DFT results

amorphous InGaZnO_x (In/Ga/Zn molar ratio 4/1/1), H atom (neighbours In at 1.80 Å (which has 4 O); nearest O at 2.85 and 2.88 Å) at interstitial H (charge -1; as H on metal; nearest metals In at 1.8 Å, In at 3.1 Å, In at 3.4 Å, In at 3.5 Å and In at 3.5 Å) by HSE06 on r2SCAN geometries (remark: such values missed their lab check, which had only other elements; a learned potential made the glass; usually not the lowest form at this charge) => ²H quadrupolar coupling constant (C_Q) 0.050 MHz, electric-field-gradient (EFG) asymmetry η 0.02